Simulation summary

PBEsol gives the (0001) surface of Cu2Sn3 (P63/mmc) (12.6 Å film) a γ_surf of 0.75 J/m².
HSE06 gives SrCaAg2 (P4/mmm) a theoretical Eg of 0.00 eV.
r2SCAN+D3(BJ)-ATM gives KCNSe (No. 14) an E_form of -0.45 eV/atom.
vdW-DF2 gives Y₂IrNiAl(100) (No. 44) (4.1 Å thin film) (remark: doubtful) a N(E) within ~0.2 eV of EF of 0.756 states/eV per atom.
r2SCAN+D3(BJ)+SOC gives HfIrRhSn (No. 119) (remark: doubtful) a N(E) within ~0.4 eV of EF of 0.352 states/eV per atom.
r2SCAN gives hexagonal Pd2Ge (P-62m) an E_form of -0.53 eV/atom.
PBEsol predicts that an Ag-for-Hg substitution in SrHgO₂ (No. 166) (1/7 substitution) has a net μ_spin per cell of 1 Bohr magnetons and a largest local magnetic moment (spin contribution) of 0.256 Bohr magnetons.
HSE06 gives the (100) surface of Si2CSn (Fmm2) (5.5 Å film) a theoretical Eg of 0.76 eV.
r2SCAN gives Ti₆IrCo (No. 139) a unit cell dimension a of 4.287 Å, a c-axis length of 13.56 Å, a density ρ of 7.173 g/cm3, an average nearest-neighbour interatomic distance of 2.686 Å and a minimum interatomic distance of 2.639 Å.
HSE12s gives the (100) surface of Ti5In2Sb (I4/mmm) (8.3 Å film) (remark: doubtful: it includes the strain energy of another functional's geometry) a γ_surf of 1.57 J/m².
HSE06 gives a Zn-for-Cu substitution (site 2 of 2) in Tl₃Cu₃Ta₂S₈ (No. 1) (1/6 substitution) a theoretical widest DOS gap near the Fermi level EF of 2.576 eV and a theoretical highest occupied to lowest unoccupied eigenvalue gap of 0.000 eV.
MS-PBEl gives a Cd-for-In substitution (site 2 of 4) in ordered In₀.₅Al₀.₅P₀.₃₇₅As₀.₆₂₅ (No. 8) (1/8 substitution) (remark: doubtful: it includes the strain energy of another functional's geometry) an energy of substitution of 0.80 eV.